crystal  theory  adatom–Ga bond length (shortest) at the most stable site [Å]  adatom height at the lowest-energy site, relative to the outermost atom of the clean surface [Å]  QTAIM (Bader) charge at the minimum-energy site [e]  Hirshfeld spin moment (absolute value) of the adsorbed atom at its global-minimum adsorption site [μB]
individual Ga atom on an uncovered GaAs(110) substrate  r2SCAN+rVV10  2.70  1.15  0.35  0.36